Crystal & Space group & Theory & Result \\
\hline
InPtZr6 & Pm-3 & HSE12 & mean density of states in a window of roughly ±0.2 eV centred on E_F 0.709 states/eV per atom; isotropic shear modulus μ (Hill approximation) 53.04 GPa; VRH-averaged elastic modulus E 138.8 GPa; elastic stiffness c11 225.0 GPa; elastic stiffness c12 68.73 GPa; elastic stiffness c44 40.73 GPa \\
PdKCsI3Cl & Pm & GGA-PBEsol & bulk modulus 10 GPa \\